Calculated properties

Within r2SCAN+rVV10, Ge(111), with one H on each top Ge atom, after replacing 0.8 H per nm² by Br (1.25 nm² cell) (remark: from a provisional projection) is found to have a pre-modification mean ICOHP of the Ge-Ge back bonds that survive, at surface Ge that becomes bonded to 1 added Br of -5.29 eV and a final-state average ICOHP of the unbroken back bonds to Ge of surface Ge atoms having 1 added Br neighbours of -5.28 eV.